Simulation summary

According to transition-state theory on r2SCAN+rVV10, the reaction N-H* + MoCl5 → N-MoCl4* + HCl at a full inhibitor layer of trichloro(propyl)silane (bound by Si(nPr)Cl3 + H* → SiC3H7Cl2* + HCl; 2.6 per nm²), less one molecule per cell, on amorphous Si3N4 with 4.3 NH2 and 4.3 NH per nm² (1.16 nm² cell, gas at 10 Pa) (remark: not checked against measurements; from a constrained structure, not a true saddle; its edge-sharing tetrahedra may be unusually reactive; one patch of a glass that a learned potential made; the slab has a lower form; with estimated vibrations) has an Arrhenius activation energy at 400 °C, relative to the adsorbed state of 1.21 eV, a base-10 logarithm of the Arrhenius A factor for reaction from the adsorbed precursor state in s⁻¹ at 400 °C of 13.2, a lg(k/s⁻¹) for the reaction starting from the adsorbed state, 400 °C of 4.1 and a log10 of the reaction probability per surface collision at 400 °C of -9.6.